First-principles data

With GGA-PBEsol, we obtain for neutral antisite titanium on the silicon sublattice in O4 Si1 Ti1 (Cmmm) (24-atom cell, from the pure elements) a defect formation enthalpy ΔHf of -0.83 eV.
Calculations on a neutral missing germanium atom (site 7 of 8) in Ge2 Si1 (P3m1) (48-atom cell, Ge-rich) with GGA-PBEsol (remark: doubtful) yield a defect formation enthalpy ΔHf of 2.11 eV.
With MACE-MPA-0+D3(BJ) (machine-learned potential), we obtain for a neutral missing zirconium atom in t-ZrO₂ (24-atom cell, O-rich) a defect formation enthalpy ΔHf of 5.17 eV.
With PBEsol+D3, we obtain for a neutral S interstitial in Al2SeS (R3m) (28-atom cell, from the pure elements) (remark: doubtful: it includes the strain energy of another functional's geometry) a defect formation enthalpy ΔHf of -1.10 eV.
Calculations on a neutral silicon interstitial in ordered Sn₀.₁₂₅Ge₀.₂₅Si₀.₆₂₅ (R3m) (32-atom cell, from the pure elements) with MACE-MPA-0 (machine-learned potential) yield a defect formation enthalpy ΔHf of 2.55 eV.
With MACE-MPA-0+D3(BJ) (machine-learned potential), we obtain for a neutral missing lithium atom in B1 LiCl (32-atom cell, Li-rich) a defect formation enthalpy ΔHf of 4.40 eV.
Calculations on neutral antisite silicon on the sulfur sublattice in ordered Ge₀.₅Si₀.₅S₂ (I4̄) (30-atom cell, from the pure elements) with GGA-PBE yield a defect formation enthalpy ΔHf of 2.74 eV.
With GGA-PBE, we obtain for a neutral Li-on-Sn antisite in LiSnCl3 (R3c) (30-atom cell, from the pure elements) (remark: doubtful) a defect formation enthalpy ΔHf of -0.48 eV.
With PBE+D3, we obtain for a neutral missing nitrogen atom (next to 3 Si) in ordered Ge₀.₅Si₂.₅N₄ (I4̄) (28-atom cell, from the pure elements) (remark: doubtful: it includes the strain energy of another functional's geometry) a defect formation enthalpy ΔHf of 5.26 eV.
Calculations on neutral antisite germanium on the tin sublattice in ordered Si₀.₅Ge₀.₃₇₅Sn₀.₁₂₅ (Cm) (32-atom cell, from the pure elements) with GGA-PBEsol yield a defect formation enthalpy ΔHf of -0.36 eV.
With MACE-MPA-0 (machine-learned potential), we obtain for a neutral missing germanium atom in Ge1 N4 Si2 (Imma) (56-atom cell, from the pure elements) a defect formation enthalpy ΔHf of 4.06 eV.
With LAK, we obtain for a neutral Y-on-Au antisite in YAu4Ag (F-43m) (24-atom cell, from the pure elements) (remark: doubtful: it includes the strain energy of another functional's geometry) a defect formation enthalpy ΔHf of -0.16 eV.
Calculations on a neutral missing oxygen atom (next to 1 As) in As1 Li6 O8 Sb1 (P2) (32-atom cell, from the pure elements) with GGA-PBEsol (remark: doubtful) yield a defect formation enthalpy ΔHf of 3.42 eV.
With AM05, we obtain for a neutral missing indium atom in In1 Li4 Na2 Sb1 (R3̄m) (32-atom cell, from the pure elements) (remark: doubtful: it includes the strain energy of another functional's geometry) a defect formation enthalpy ΔHf of 1.14 eV.
With GGA-PBE, we obtain for neutral interstitial hydrogen in Mo1 Se4 Ta1 (P6̄m2) (24-atom cell, from the pure elements) (remark: doubtful: it includes the strain energy of another functional's geometry) a defect formation enthalpy ΔHf of -0.84 eV.
With PET-OMat-S+D3(BJ) (machine-learned potential), we obtain for a neutral Ga-on-Cu antisite (site 2 of 2) in Cu2InGaO4 (Pmma) (32-atom cell, from the pure elements) a defect formation enthalpy ΔHf of -0.02 eV.
Calculations on a neutral Si-on-C antisite (site 1 of 2) in Si6Sn3GeC2 (P3) (36-atom cell, from the pure elements) with GGA-PBEsol yield a defect formation enthalpy ΔHf of 0.20 eV.
Calculations on a neutral missing lithium atom (next to 3 Bi and 9 Li) in Bi1 Li5 (R32) (24-atom cell, Bi-rich) with GGA-PBE yield a defect formation enthalpy ΔHf of 0.14 eV.
With r²SCAN, we obtain for a neutral B vacancy in AlB2-type ZrB2 (P6/mmm) (24-atom cell, B-rich) a defect formation enthalpy ΔHf of 3.88 eV.
With MACE-MPA-0 (machine-learned potential), we obtain for a neutral missing sulfur atom in ordered W₀.₅Mo₀.₅STe (P6̄m2) (24-atom cell, from the pure elements) (remark: doubtful: it includes the strain energy of another functional's geometry) a defect formation enthalpy ΔHf of 2.81 eV.
Calculations on neutral interstitial oxygen in wurtzite GaN (36-atom cell, Ga-rich) with GGA-PBE (remark: doubtful: it includes the strain energy of another functional's geometry) yield a defect formation enthalpy ΔHf of 2.70 eV.
With r²SCAN, we obtain for a neutral Si vacancy in Zr3Si3N8 (R3) (28-atom cell, from the pure elements) a defect formation enthalpy ΔHf of 6.92 eV.
With PW91, we obtain for a neutral Ca interstitial in Sr3CaHF7 (Amm2) (24-atom cell, from the pure elements) (remark: doubtful: it includes the strain energy of another functional's geometry) a defect formation enthalpy ΔHf of 4.11 eV.
With MACE-MPA-0 (machine-learned potential), we obtain for a neutral missing oxygen atom (next to 3 Al) in Al4 O8 Sn1 (C2/m) (26-atom cell, from the pure elements) a defect formation enthalpy ΔHf of 6.92 eV.
Calculations on a neutral Al vacancy (4-fold site) in CaInAl2As (P3m1) (30-atom cell, from the pure elements) with PET-OMAD-S (machine-learned potential) yield a defect formation enthalpy ΔHf of -0.39 eV.
Calculations on neutral antisite aluminum on the molybdenum sublattice in Al2 Mo1 (P4/mmm) (36-atom cell, Al-rich) with GGA-PBE yield a defect formation enthalpy ΔHf of -0.47 eV.
Calculations on neutral antisite germanium on the silicon sublattice (site 1 of 5) in Ge1 Si5 (P3̄m1) (48-atom cell, Ge-rich) with PET-OMat-S (machine-learned potential) yield a defect formation enthalpy ΔHf of 0.06 eV.
Calculations on neutral antisite tin on the germanium sublattice in ordered Sn₀.₅Ge₀.₅ (P6₃mc) (36-atom cell, Ge-rich) with GGA-PBEsol yield a defect formation enthalpy ΔHf of 0.02 eV.
Calculations on neutral antisite nickel on the cobalt sublattice in Co3 Ni1 Si8 (Pm3̄m) (24-atom cell, from the pure elements) with GGA-PBE yield a defect formation enthalpy ΔHf of 0.20 eV.
Calculations on neutral antisite silicon on the carbon sublattice (site 1 of 3) in 6H-SiC (48-atom cell, C-rich) with WC (remark: doubtful: it includes the strain energy of another functional's geometry) yield a defect formation enthalpy ΔHf of 5.39 eV.
With r²SCAN+rVV10, we obtain for a neutral germanium interstitial in C5 Ge1 Si6 (Pmm2) (48-atom cell, from the pure elements) a defect formation enthalpy ΔHf of 5.76 eV.
Calculations on a neutral missing oxygen atom (site 2 of 2) in ordered Sr₀.₅Ca₀.₅Au₂O₄ (I4̄) (28-atom cell, from the pure elements) with GGA-PBEsol yield a defect formation enthalpy ΔHf of 2.06 eV.